Simulation summary

monoclinic Ca2MnSnO6 (space group P2_1/c, no. 14)
functional: r²SCAN+U
heat of formation: -2.55 eV per atom

orthorhombic MgSi2B12 (space group Pbam, no. 55)
functional: r²SCAN
heat of formation: -0.11 eV per atom

monoclinic Ag6AuSc5(SeO4)12 (space group C2/m, no. 12)
functional: HSEsol
heat of formation: -1.15 eV per atom

tetragonal CsLi2Au4 (space group P4/mmm, no. 123)
functional: r²SCAN
heat of formation: -0.39 eV per atom

triclinic Sr16UW7O40 (space group P1, no. 1)
functional: r²SCANh
heat of formation: -2.99 eV per atom

Zr2NbCTe (space group Cmcm)
functional: GGA-PBEsol
heat of formation: -0.74 eV per atom

tetragonal Nb8Si11As5 (space group P4mm, no. 99)
functional: r²SCAN
heat of formation: -0.56 eV per atom

monoclinic La2Ce4O11 (space group C2/m, no. 12)
functional: r²SCAN
heat of formation: -3.69 eV per atom

trigonal Fe2Pd7 (space group P-31m, no. 162)
functional: r²SCAN
heat of formation: -0.11 eV per atom

triclinic Hg2Mo3I8 (space group P-1, no. 2)
functional: r²SCAN+rVV10
heat of formation: -0.37 eV per atom

cubic MgZrZn4 (space group F-43m, no. 216)
functional: r²SCAN
heat of formation: -0.15 eV per atom

tetragonal Zr3Fe (space group I-42m, no. 121)
functional: GGA-PBEsol
heat of formation: -0.11 eV per atom

triclinic Sc17RuTaMo2O36 (space group P1, no. 1)
functional: r²SCAN
heat of formation: -3.42 eV per atom

K2TiSb2S6 (space group P-3)
functional: r²SCAN+rVV10
heat of formation: -1.02 eV per atom

triclinic LiCa7Fe8Te8O48 (space group P1, no. 1)
functional: r²SCAN+U
heat of formation: -1.75 eV per atom

Ga2SbAs (space group Pmc21)
functional: r²SCAN
heat of formation: -0.31 eV per atom